Calculated properties

In2 La1 Pd4 Sr1 (space group P-6m2), (0001) surface, terminated by half a plane of Sr, with Pd beneath; DFT (r2SCAN); out-of-plane displacement of outer strontium atoms (positive away from the slab centre): -0.25 Å
Er1 Rh3 Si2 (space group Imma), (110) surface, Si-terminated, with Rh beneath and, on the other side, Rh-terminated, with Er beneath; DFT (r2SCAN); averaged surface energy E<sub>surf</sub>: 2.22 J m⁻²; half the trace of the mean surface stress tensor (tensile positive): 1.2 N/m
monoclinic HfO2 (space group P21/c), Ba on Hf's site; DFT (r2SCAN) (remark: the host may rearrange around Ba_Hf(0)); ε(2−/0) − E<sub>v</sub>: 0.79 eV
θ-Al2O3 (space group C2/m), Ga on Al's site; hybrid DFT (HSE06); magnetic moment (q = 0): 0 Bohr magnetons
Pt4 Si1 (space group P4/nmm), (100) surface, Pt4 Si1-terminated, with Pt4 Si1 beneath; DFT (r2SCAN); scalar surface stress ½ Tr f (positive if tensile): 2.1 N/m
ordered zincblende SiGe, migration of the argon interstitial, neutral; hybrid DFT (HSE06); 3D migration barrier: 1.44 eV
K1 Nb1 S2 (space group P6<sub>3</sub>/mmc), P<sub>S</sub> defect; r2SCAN with HSE06 band edges; ε(1−/0) − E<sub>v</sub>: 0.06 eV; E<sub>c</sub> − ε(1−/0): 1.23 eV
N2 Sr1 Zr1 (space group R-3m), (10-14) surface, N-terminated, with SrZr beneath; DFT (r2SCAN); surface energy γ: 0.78 J m⁻²
BaUO4 (space group Pbcm), (102) surface, ending in O over O and 2 O, from the bulk band edges; hybrid DFT (HSE06); E<sub>vac</sub> − E<sub>CBM</sub>: 3.02 eV
Mg1 Se4 Zn3 (space group P-43m), Zn<sub>Se</sub> defect; hybrid DFT (HSE06); emission linewidth at 300 K for hole capture by the +1 charge state: 0.44 eV
Sc7V9O24 (space group P1), (010) surface, ending in O over VO, from the bulk band edges; r2SCAN+U; E<sub>vac</sub> − E<sub>CBM</sub>: 2.98 eV
tetragonal LaVO<sub>4</sub>, Si<sub>V</sub> defect; r2SCAN with HSE06 band edges (remark: further charges may be stable); no-phonon line energy for electron trapping by the defect in charge state 0: 2.99 eV; Franck-Condon shift d<sub>FC</sub> for capture of an electron by a center of charge 0: 1.19 eV; average phonon energy for electron capture in charge state 0: 59 meV; lower bound on the electron–phonon coupling strength (Huang–Rhys S) for electron capture at defect charge 0: 20.2; classical ΔE<sub>b</sub> for nonradiative electron capture at charge 0: 0.68 eV; luminescence peak if a centre of charge 0 captures an electron radiatively: 1.80 eV